Q: What does r²SCAN on r²SCAN+rVV10 geometries give for an O atom (in CH5O3Si; bonded to H and O; accepting an H bond from O, donating an H bond to O) of the adsorbed product of the step O-SiH2Me* + O3 → O-SiHMe(OOOH)* (earlier: SiH3Me binds at O-H and loses H as H2) on α-cristobalite SiO2(101) with 4.9 Q³ silanols/nm² (surface concentration Γ = 0.61 nm⁻²) (remark: the product may have lower forms; less sure, as electrons probably drifted into a level that the hole pulls down)?
A: The QTAIM charge of O in the presence of the core hole, including the hole's charge is -0.39 e and the ΔN_Bader of the adsorbate (core-hole state minus ground state, overestimates charge transfer) is 0.11.

Q: What does r2SCAN give for the oxygen–zirconium complex (O_i–Zr_Y) in bixbyite Y2O3 (q = +1, 6-fold coordinated Y site, host Y–O bond lengths 2.25–2.33 Å)?
A: The O Bader charge (one atom, 4.1 Å from the defect center) is -1.47 e and the Y Bader charge (one atom, 4.5 Å from the defect center) is 2.21 e.

Task: estimate the r2SCAN result for the lanthanum–hafnium complex (La_Al–Hf_Al) in sapphire (Al2O3) (charge +1, atom: O with 3 Al at 1.85 to 2.03 Å and 1 Hf at 2.01 Å, 2.0 Å from the defect).
Answer: O Bader charge q (ground state) -1.55 e and defect-induced change in the Bader charge on oxygen 0.12 e

Q: What does r2SCAN give for the hydrogen–nitrogen complex (H_i–N_O) in rhombohedral perovskite AlLaO3 (charge 0, atom: O with 2 Al at 1.91 Å and 4 La at 2.44 to 2.82 Å, 4.7 Å from the defect)?
A: The O Bader charge q (ground state) is -1.55 e and the defect-induced change in the Bader charge on oxygen is 0.00 e.

Q: What does r2SCAN give for Y on Ge's site next to Y on Ge's site in alpha-quartz GeO2 (P3121) (charge 0)?
A: The O Bader charge (one atom, 3.4 Å from the defect center) is -1.27 e, the O QTAIM charge (single atom, 3.8 Å from the defect centre, lower-valued of 2 site types there) is -1.31 e, the net Bader charge of one oxygen atom located 3.8 Å from the center of the defect, for the higher-valued of 2 kinds of site there is -0.61 e, the average Bader charge of 2 O atoms 3.9 Å from the defect center is -1.29 e, the average Bader charge of 2 O atoms 4.1 Å from the defect center is -1.27 e and the Ge Bader charge (one atom, 4.9 Å from the defect center) is 2.50 e.

Q: What does r²SCAN on r²SCAN+rVV10 geometries give for an O atom (bonded to H and Si, and to Cu of the surface) of intact adsorbed SiMe3(OH) on adsorbate-free Cu(111) (surface concentration Γ = 1.14 nm⁻²)?
A: The ground-state q_Bader(O) is -1.45 e, the QTAIM charge of O in the presence of the core hole, including the hole's charge is -0.99 e and the ΔN_Bader of the adsorbate (core-hole state minus ground state, overestimates charge transfer) is 0.41.

Task: estimate the r²SCAN on r²SCAN+rVV10 geometries result for an O atom (bonded to C; 3.0 Å above the adsorbate-free surface's top heavy atom; one of 3 alike) of intact adsorbed Mo(CO)6 on pristine (001) facet of m-HfO2 (surface concentration Γ = 0.95 nm⁻²) (remark: the surface is metastable, as it has a lower form; a bond of the surface opens).
Answer: ground-state q_Bader(O) -1.13 e, QTAIM charge of O in the presence of the core hole, including the hole's charge -0.68 e, ΔN_Bader of the adsorbate (core-hole state minus ground state, overestimates charge transfer) 0.15 and initial-state O 1s CLS range over like atoms (max − min) 0.13 eV

Task: estimate the r²SCAN on r²SCAN+rVV10 geometries result for an O atom (bonded to N, and to Zr of the surface) of intact adsorbed N2O on hydroxylated m-ZrO2(-111) at a bridging OH coverage of 4.5 nm⁻² (surface concentration Γ = 0.75 nm⁻²) (remark: less sure, as electrons probably drifted into a level that the hole pulls down).
Answer: QTAIM charge of O in the presence of the core hole, including the hole's charge -0.26 e and ΔN_Bader of the adsorbate (core-hole state minus ground state, overestimates charge transfer) 0.20

Task: estimate the r2SCAN result for the tantalum–gallium complex (Ta_Hf–Ga_Hf) in ordered Hf0.5Zr0.5O2 (Pc, #7) (polar orthorhombic phase, Hf and Zr in alternate (001) planes, charge 0, atom: O with 1 Ga at 2.06 Å, 2 Zr at 2.17 to 2.36 Å and 1 Ta at 2.21 Å, 2.1 Å from the defect).
Answer: O Bader charge q (ground state) -1.31 e and defect-induced change in the Bader charge on oxygen 0.03 e

Task: estimate the r2SCAN result for the vacancy–lithium complex (V_O–Li_Mg) in periclase (MgO) (in the q = +1 charge state).
Answer: average Bader charge of 4 O atoms 2.3 Å from the defect center -1.66 e, average Bader charge of 4 Mg atoms 2.6 Å from the defect center 1.65 e, O Bader charge (one atom, 3.1 Å from the defect center) -1.65 e, Mg Bader charge (one atom, 3.5 Å from the defect center) 1.65 e, average Bader charge of 4 Mg atoms 3.7 Å from the defect center 1.67 e and average Bader charge of 4 O atoms 3.8 Å from the defect center -1.67 e

Task: estimate the r²SCAN on r²SCAN+rVV10 geometries result for a surface O atom (bonded to Ga and In, and to Ga of the adsorbate; 0.4 Å below the adsorbate-free surface's top heavy atom; one of 2 alike) beside the adsorbed product of the step O-H* + O-GaEt2* → (O)2GaEt* + C2H6 (earlier: GaEt3 binds at O-H and loses Et as C2H6) on amorphous InGaZnO4 with 6.9 OH per nm² (coverage 0.86 per nm²) (remark: one small patch, and a learned potential made the glass; the surface is metastable, as it has a lower form; the product may have lower forms).
Answer: ground-state q_Bader(O) -1.23 e, QTAIM charge of O in the presence of the core hole, including the hole's charge -0.76 e and initial-state O 1s CLS range over like atoms (max − min) 0.07 eV

Q: What does r²SCAN on r²SCAN+rVV10 geometries give for a surface O atom (bonded to Ga, and to Hf of the adsorbate; 1.1 Å above the adsorbate-free surface's top heavy atom) beside reacted HfCl4 (split into Cl3Hf (on Ga and O) and Cl (on Ga)) on clean β-Ga2O3(010) surface (surface concentration Γ = 0.73 nm⁻²) (remark: the surface is metastable, as it has a lower form; other products may be lower)?
A: The ground-state q_Bader(O) is -1.17 e and the QTAIM charge of O in the presence of the core hole, including the hole's charge is -0.71 e.

Task: estimate the r²SCAN on r²SCAN+rVV10 geometries result for an O atom (bonded to As and Ga of the surface) of adsorbed atomic O on bare In0.5Ga0.5As(110) surface (surface concentration Γ = 0.69 nm⁻²) (remark: the alloy is an ordered stand-in; a bond of the surface opens).
Answer: ground-state q_Bader(O) -1.18 e, QTAIM charge of O in the presence of the core hole, including the hole's charge -0.75 e and ΔN_Bader of the adsorbate (core-hole state minus ground state, overestimates charge transfer) 0.57

Q: What does r²SCAN on r²SCAN+rVV10 geometries give for an O atom (bonded to C, and to Si of the surface; one of 2 alike) of intact adsorbed CoCp(CO)2 on bare β-Si3N4(0001) (coverage 0.67 per nm²) (remark: the surface is metastable, as it has a lower form)?
A: The ground-state q_Bader(O) is -1.32 e, the QTAIM charge of O in the presence of the core hole, including the hole's charge is -0.78 e and the ΔN_Bader of the adsorbate (core-hole state minus ground state, overestimates charge transfer) is 0.38.

Task: estimate the r²SCAN on r²SCAN+rVV10 geometries result for an O atom (bonded to C, and to In of the surface; accepting an H bond from O) of intact adsorbed hexafluoroacetylacetone (enol) on bare InP(110) surface (surface concentration Γ = 0.68 nm⁻²).
Answer: ground-state q_Bader(O) -1.24 e, QTAIM charge of O in the presence of the core hole, including the hole's charge -0.74 e and ΔN_Bader of the adsorbate (core-hole state minus ground state, overestimates charge transfer) 0.33

Task: estimate the r²SCAN on r²SCAN+rVV10 geometries result for an O atom (bonded to N) of intact adsorbed Co(CO)3(NO) on (0001) face of ruthenium with 25% of its hcp hollows filled by oxygen in a 2×2 superstructure (surface concentration Γ = 0.99 nm⁻²).
Answer: ground-state q_Bader(O) -0.46 e, QTAIM charge of O in the presence of the core hole, including the hole's charge -0.45 e and ΔN_Bader of the adsorbate (core-hole state minus ground state, overestimates charge transfer) 0.95

Q: What does r²SCAN on r²SCAN+rVV10 geometries give for an O atom (bonded to C and Al, and to Ga of the surface) of intact adsorbed AlMe2(OiPr) on bare GaAs(110) surface (surface concentration Γ = 0.74 nm⁻²)?
A: The ground-state q_Bader(O) is -1.33 e, the QTAIM charge of O in the presence of the core hole, including the hole's charge is -0.80 e and the ΔN_Bader of the adsorbate (core-hole state minus ground state, overestimates charge transfer) is 0.24.

Q: What does r2SCAN give for a germanium atom occupying a lanthanum lattice site in A-La2O3 (charge -3, atom: O with 1 Ge at 2.09 Å and 5 La at 2.60 to 2.90 Å, 2.1 Å from the defect)?
A: The O Bader charge q (ground state) is -1.40 e and the defect-induced change in the Bader charge on oxygen is 0.04 e.

Q: What does r²SCAN on r²SCAN+rVV10 geometries give for an O atom (in C3CoO3; bonded to C) of reacted Co(CO)3(NO) (split into C3CoO3 (on Si and Ti), N (on Si and Ti) and O (on Si and Ti)) on bare C54-TiSi2(001) (coverage 0.64 per nm²) (remark: the thin slab distorts; the surface is metastable, as it has a lower form; other products may be lower)?
A: The ground-state q_Bader(O) is -1.16 e, the QTAIM charge of O in the presence of the core hole, including the hole's charge is -0.75 e and the ΔN_Bader of the adsorbate (core-hole state minus ground state, overestimates charge transfer) is 0.84.

Q: What does r2SCAN give for an excess oxygen atom in a-Ti47N33O20 (single cell, lowest-energy site, Ti neighbors at 1.97, 1.98, 2.08 and 2.19 Å) (remark: a most stable site has a host atom moved to another place, and a lower one may have been missed; a learned potential made the glass)?
A: The O net atomic charge (Bader partitioning) is -1.33 e, the estimated partial volume per O atom is 2.5 Å^3 and the greatest distance moved by a host atom (one of the nitrogen atoms) is 2.50 Å.

Q: What does r²SCAN on r²SCAN+rVV10 geometries give for an O atom (bonded to C; 4.7 Å above the adsorbate-free surface's top heavy atom) of intact adsorbed Mo(CO)6 on (0001) face of wurtzite-structure ZnO after hydroxylation, carrying 5.6 OH bridges per nm² (surface concentration Γ = 0.92 nm⁻²) (remark: the slab has an unscreened polarization field; a bond of the surface opens)?
A: The ground-state q_Bader(O) is -1.16 e, the QTAIM charge of O in the presence of the core hole, including the hole's charge is -0.70 e and the ΔN_Bader of the adsorbate (core-hole state minus ground state, overestimates charge transfer) is 0.17.

Q: What does r2SCAN give for an O atom (bonded to 2 Hf at 2.00 to 2.09 Å and 1 Ti at 2.02 Å; 2.7 Å from the defect's centre; 2.0 Å into the monoclinic HfO2(010) from the electrode's outer plane) at an O vacancy (2.2 Å into the monoclinic HfO2(010) from the electrode's outer plane) in a stack of monoclinic HfO2(010) between TiN(001) electrodes (remark: one small model of the interface; the stack has a lower, rebuilt form)?
A: The q_Bader(O) in the ground state is -1.32 e and the electron gain on the core-hole atom in bands within about 1 eV of the Fermi level is 0.00.

Task: estimate the r2SCAN result for an excess oxygen atom in a-Ru80P20 (single cell, lowest-energy site, Ru neighbors at 1.92, 2.04, 2.05 and 2.10 Å) (remark: a most stable site has a host atom moved to another place, and a lower one may have been missed; a learned potential made the glass).
Answer: O net atomic charge (Bader partitioning) -0.95 e, estimated partial volume per O atom 9.6 Å^3 and greatest distance moved by a host atom (one of the phosphorus atoms) 1.96 Å

Task: estimate the r²SCAN on r²SCAN+rVV10 geometries result for an O atom (bonded to C and Si) of intact adsorbed SiPh(OMe)3 on bare Mo(110) (coverage 0.65 per nm²).
Answer: ground-state q_Bader(O) -1.39 e